First-principles data

formula & system & theory & remark & reaction barrier measured from the adsorbed initial state [eV] & transition state energy E$_{TS}$ referenced to the free reactants [eV] & reverse barrier from the adsorbed products [eV] \\
\hline
α-cristobalite SiO$_{2}$(101) surface with 4.9 single silanols/nm² & etch step (*O)3SiF + HF(g) + MeOH(g) → (*O)2SiF2 + *OH + CH3OH(g) (HF breaking the Si-O back bond, with MeOH as the proton's relay), 1.63 nm² supercell & RPBE//r²SCAN+rVV10 & r2SCAN+rVV10 missed its lab check on barriers & 2.06 & 1.28 & 0.85 \\